{"formula": "Sr2Pd3O8", "sg": "#12", "case": "T = 300 K", "xc": "r2SCAN", "frequency at 50% cumulative lattice thermal conductivity [cm-1]": 61, "frequency at 90% cumulative lattice thermal conductivity [cm-1]": 183}
{"formula": "Sr2TbCu2GaO7", "sg": "Ima2", "case": "at 600 K", "xc": "r2SCAN", "frequency at 50% cumulative lattice thermal conductivity [cm-1]": 66, "frequency at 90% cumulative lattice thermal conductivity [cm-1]": 461}
{"formula": "CaW2O6", "sg": "#12", "case": "T = 300 K", "xc": "r2SCAN+U", "frequency at 50% cumulative lattice thermal conductivity [cm-1]": 62, "frequency at 90% cumulative lattice thermal conductivity [cm-1]": 225}
{"formula": "CaLaBiFeO6", "sg": "#7", "case": "T = 300 K", "xc": "r2SCAN+U", "frequency at 50% cumulative lattice thermal conductivity [cm-1]": 45, "frequency at 90% cumulative lattice thermal conductivity [cm-1]": 247}
{"formula": "LaAlO3", "sg": "#63", "case": "T = 300 K", "xc": "r2SCAN", "frequency at 50% cumulative lattice thermal conductivity [cm-1]": 53, "frequency at 90% cumulative lattice thermal conductivity [cm-1]": 203}
{"formula": "NaMnO2", "sg": "Pmmn", "case": "at 300 K", "xc": "r2SCAN+U", "frequency at 50% cumulative lattice thermal conductivity [cm-1]": 136, "frequency at 90% cumulative lattice thermal conductivity [cm-1]": 354}
{"formula": "Ba4OF6", "sg": "#137", "case": "T = 300 K", "xc": "r2SCAN", "frequency at 50% cumulative lattice thermal conductivity [cm-1]": 38, "frequency at 90% cumulative lattice thermal conductivity [cm-1]": 88}
{"formula": "Li4Ba3As4", "sg": "#71", "case": "T = 600 K", "xc": "r2SCAN", "frequency at 50% cumulative lattice thermal conductivity [cm-1]": 40, "frequency at 90% cumulative lattice thermal conductivity [cm-1]": 100}
{"formula": "GeSiO4", "sg": "#82", "case": "T = 600 K", "xc": "r2SCAN", "frequency at 50% cumulative lattice thermal conductivity [cm-1]": 97, "frequency at 90% cumulative lattice thermal conductivity [cm-1]": 218}
{"formula": "MgGa4O7", "sg": "C2/c", "case": "at 300 K", "xc": "r2SCAN", "frequency at 50% cumulative lattice thermal conductivity [cm-1]": 68, "frequency at 90% cumulative lattice thermal conductivity [cm-1]": 217}
{"formula": "HfZrSeS5", "sg": "#6", "case": "T = 300 K", "xc": "r2SCAN+rVV10", "frequency at 50% cumulative lattice thermal conductivity [cm-1]": 52, "frequency at 90% cumulative lattice thermal conductivity [cm-1]": 127}
{"formula": "AgMgInSe3", "sg": "#8", "case": "T = 300 K", "xc": "r2SCAN+rVV10", "frequency at 50% cumulative lattice thermal conductivity [cm-1]": 31, "frequency at 90% cumulative lattice thermal conductivity [cm-1]": 89}
{"formula": "InHfTaO6", "sg": "#163", "case": "T = 600 K", "xc": "r2SCAN", "frequency at 50% cumulative lattice thermal conductivity [cm-1]": 51, "frequency at 90% cumulative lattice thermal conductivity [cm-1]": 197}
{"formula": "CaNi2F6", "sg": "#162", "case": "T = 300 K", "xc": "r2SCAN+U", "frequency at 50% cumulative lattice thermal conductivity [cm-1]": 74, "frequency at 90% cumulative lattice thermal conductivity [cm-1]": 205}
{"formula": "AgMg2InSe4", "sg": "#8", "case": "T = 300 K", "xc": "r2SCAN+rVV10", "frequency at 50% cumulative lattice thermal conductivity [cm-1]": 52, "frequency at 90% cumulative lattice thermal conductivity [cm-1]": 96}
{"formula": "NiWO4", "sg": "#12", "case": "T = 600 K", "xc": "r2SCAN+U", "frequency at 50% cumulative lattice thermal conductivity [cm-1]": 53, "frequency at 90% cumulative lattice thermal conductivity [cm-1]": 157}
{"formula": "YZnPO", "sg": "#166", "case": "T = 600 K", "xc": "r2SCAN", "frequency at 50% cumulative lattice thermal conductivity [cm-1]": 59, "frequency at 90% cumulative lattice thermal conductivity [cm-1]": 137}
{"formula": "CsLaCdTe3", "sg": "Cmcm", "case": "at 300 K", "xc": "r2SCAN+rVV10", "frequency at 50% cumulative lattice thermal conductivity [cm-1]": 29, "frequency at 90% cumulative lattice thermal conductivity [cm-1]": 83}
{"formula": "BaAl2SiS6", "sg": "P1", "case": "at 300 K", "xc": "r2SCAN", "frequency at 50% cumulative lattice thermal conductivity [cm-1]": 40, "frequency at 90% cumulative lattice thermal conductivity [cm-1]": 230}
{"formula": "Ca2FeNbO6", "sg": "#14", "case": "T = 300 K", "xc": "r2SCAN+U", "frequency at 50% cumulative lattice thermal conductivity [cm-1]": 87, "frequency at 90% cumulative lattice thermal conductivity [cm-1]": 238}
{"formula": "Sr6Cr9O2S22", "sg": "#148", "case": "T = 600 K", "xc": "r2SCAN", "frequency at 50% cumulative lattice thermal conductivity [cm-1]": 36, "frequency at 90% cumulative lattice thermal conductivity [cm-1]": 117}
{"formula": "YScO3", "sg": "#185", "case": "T = 600 K", "xc": "r2SCAN", "frequency at 50% cumulative lattice thermal conductivity [cm-1]": 68, "frequency at 90% cumulative lattice thermal conductivity [cm-1]": 201}
{"formula": "Ca6TeSe5", "sg": "#12", "case": "T = 600 K", "xc": "r2SCAN+rVV10", "frequency at 50% cumulative lattice thermal conductivity [cm-1]": 54, "frequency at 90% cumulative lattice thermal conductivity [cm-1]": 119}
{"formula": "Cs2NaAgF6", "sg": "Fm-3m", "case": "at 300 K", "xc": "r2SCAN", "frequency at 50% cumulative lattice thermal conductivity [cm-1]": 36, "frequency at 90% cumulative lattice thermal conductivity [cm-1]": 82}
{"formula": "Y5Ge4", "sg": "#64", "case": "T = 300 K", "xc": "r2SCAN", "frequency at 50% cumulative lattice thermal conductivity [cm-1]": 52, "frequency at 90% cumulative lattice thermal conductivity [cm-1]": 132}
{"formula": "MgTiRhAl", "sg": "#216", "case": "T = 600 K", "xc": "r2SCAN", "frequency at 50% cumulative lattice thermal conductivity [cm-1]": 83, "frequency at 90% cumulative lattice thermal conductivity [cm-1]": 214}
{"formula": "alpha-LaB3O6", "case": "T = 600 K", "xc": "r2SCAN", "frequency at 50% cumulative lattice thermal conductivity [cm-1]": 118, "frequency at 90% cumulative lattice thermal conductivity [cm-1]": 771}
{"formula": "NaGeTaO5", "sg": "#15", "case": "T = 300 K", "xc": "r2SCAN", "frequency at 50% cumulative lattice thermal conductivity [cm-1]": 59, "frequency at 90% cumulative lattice thermal conductivity [cm-1]": 467}
{"formula": "BaGe6N8", "sg": "#44", "case": "T = 300 K", "xc": "r2SCAN", "frequency at 50% cumulative lattice thermal conductivity [cm-1]": 60, "frequency at 90% cumulative lattice thermal conductivity [cm-1]": 220}
{"formula": "BaFe2(PO4)2", "sg": "#1", "case": "T = 300 K", "xc": "r2SCAN+U", "frequency at 50% cumulative lattice thermal conductivity [cm-1]": 62, "frequency at 90% cumulative lattice thermal conductivity [cm-1]": 253}
{"formula": "K2PdS2", "sg": "#71", "case": "T = 600 K", "xc": "r2SCAN", "frequency at 50% cumulative lattice thermal conductivity [cm-1]": 64, "frequency at 90% cumulative lattice thermal conductivity [cm-1]": 138}
{"formula": "Al6Ge5", "sg": "#167", "case": "T = 600 K", "xc": "r2SCAN", "frequency at 50% cumulative lattice thermal conductivity [cm-1]": 39, "frequency at 90% cumulative lattice thermal conductivity [cm-1]": 96}